crystal & symmetry & theory & result \\
\hline
monoclinic C₆H₂PO₂F₅ & P2₁, monoclinic & r2SCAN+rVV10 & hole effective mass along [100] 2.3 m₀; m_h* (∥ b) 9.3 m₀ \\
Na3Tl3HgCl8 & R-3m & r2SCAN+rVV10 & hole effective mass in the ab plane 3.2 m₀; hole mass parallel to the c-axis 0.49 m₀ \\
CoSbP & Pbca & r2SCAN meta-GGA & m_h* (∥ b) 0.32 m₀; hole mass parallel to the c-axis 0.55 m₀; hole effective mass along [100] 0.55 m₀ \\
monoclinic SnSiSe₃ & P2₁/c, monoclinic & r2SCAN+rVV10 & m_h* (∥ b) 0.42 m₀; hole band mass in a direction inclined at 7° to [001] 1.1 m₀; m_h* (7° from a*) 3.5 m₀ \\
double perovskite La₂MgGeO₆ & - & r2SCAN meta-GGA & hole effective mass in the ab plane 2.5 m₀; hole mass parallel to the c-axis 1.3 m₀ \\
orthorhombic NbPOCl₈ & Pnma, orthorhombic & r2SCAN+rVV10 & m_h* (∥ b) 5.2 m₀ \\
Ag2Al2SeS3 & C2 & r2SCAN meta-GGA & hole effective mass at 7° from the normal to the ab plane 1.6 m₀; m_h* (∥ b) 1.9 m₀; hole effective mass m_h* at 7° from [100] 2.4 m₀ \\
K2Ca2SbP & P4mm & r2SCAN+rVV10 & hole effective mass in the ab plane 2.1 m₀ \\
monoclinic MgMnCl₆ & C2, monoclinic & r2SCAN+U+rVV10 & effective mass of holes in a direction inclined at 5° to [101] 1.3 m₀; m_h* (∥ b) 4.1 m₀; effective mass of holes in a direction inclined at 5° to [101̄] 8.4 m₀ \\
tetragonal NiRhTeO₆ & P4₂nm, tetragonal & r2SCAN+U & hole effective mass in the ab plane 2.0 m₀; hole mass parallel to the c-axis 17 m₀ \\
monoclinic Mg₂VNi₃Bi₃ & Cc, monoclinic & r2SCAN meta-GGA & effective mass of holes in a direction inclined at 2° to [101] 0.74 m₀; m_h* (∥ b) 0.78 m₀; effective mass of holes in a direction inclined at 2° to [101̄] 2.9 m₀ \\
monoclinic LiCuCl₄ & P2₁/c, monoclinic & r2SCAN+rVV10 & effective mass of holes in a direction inclined at 29° to [101] 2.2 m₀; m_h* (∥ b) 5.1 m₀; effective mass of holes in a direction inclined at 12° to [101̄] 8.1 m₀ \\
P-phase sodium metaniobate & - & r2SCAN meta-GGA & hole mass parallel to the c-axis 3.2 m₀; m_h* (∥ b) 4.8 m₀; hole effective mass along [100] 5.0 m₀ \\
monoclinic K₂TlGaI₄ & P2/m, monoclinic & r2SCAN+rVV10 & hole effective mass m_h* at 7° from [100] 2.0 m₀; m_h* (∥ b) 3.3 m₀; hole effective mass at 7° from the normal to the ab plane 4.7 m₀ \\
orthorhombic CsCdAuTe₂ & Cmme, orthorhombic & r2SCAN+rVV10 & m_h* (∥ b) 0.41 m₀; hole mass parallel to the c-axis 1.0 m₀; hole effective mass along [100] 1.4 m₀ \\
monoclinic Mo₂NCl₈ & P2/c, monoclinic & r2SCAN+U+rVV10 & hole effective mass m_h* at 19° from [100] 10 m₀; hole effective mass at 19° from the normal to the ab plane 28 m₀; m_h* (∥ b) 47 m₀ \\
orthorhombic FrCuVF₆ & Imma, orthorhombic & r2SCAN+U & m_h* (∥ b) 2.9 m₀; hole mass parallel to the c-axis 12 m₀; hole effective mass along [100] 28 m₀ \\
monoclinic LaAg₂BiS₄ & P2/m, monoclinic & r2SCAN meta-GGA & hole band mass in a direction inclined at 15° to [001] 0.21 m₀; m_h* (∥ b) 0.49 m₀; m_h* (15° from a*) 0.57 m₀ \\
hexagonal Zn₂Mn₃O₈ & P6₃mc, hexagonal & r2SCAN+U & hole effective mass in the ab plane 3.8 m₀; hole mass parallel to the c-axis 3.7 m₀ \\
rhombohedral Yb₂(CN₂)₃ & R3̄c, rhombohedral & r2SCAN meta-GGA & hole effective mass in the ab plane 3.0 m₀; hole mass parallel to the c-axis 1.3 m₀ \\
Pb2ZrTiO6 & R3m & r2SCAN meta-GGA & hole effective mass in the ab plane 0.67 m₀; hole mass parallel to the c-axis 0.81 m₀ \\
trigonal CrHfSnO₆ & P3̄1c, trigonal & r2SCAN+U & hole effective mass in the ab plane 6.8 m₀; hole mass parallel to the c-axis 1.6 m₀ \\
Sn3GeBr8 & R-3m & r2SCAN+rVV10 & hole effective mass in the ab plane 2.0 m₀; hole mass parallel to the c-axis 1.4 m₀ \\
monoclinic LiCuF₆ & C2/c, monoclinic & r2SCAN meta-GGA & hole effective mass at 5° from the normal to the ab plane 10 m₀; m_h* (∥ b) 13 m₀; hole effective mass m_h* at 5° from [100] 32 m₀ \\